compound; space group; theory; direct absorption edge (α = 1 μm⁻¹) [eV]; calculated offset of the absorption onset above the band gap [eV]; direct absorption edge (α = 10 μm⁻¹) [eV]; direct-transition absorption coefficient α(589 nm) [per μm]; ideal PCE at 0.5 μm absorber thickness (direct transitions only) [%]
NaBiF4; P4/mmm; r²SCAN shifted to the HSE06 gap with spin–orbit coupling; 5.92; 1.41; 5.97; 0.00; 0.0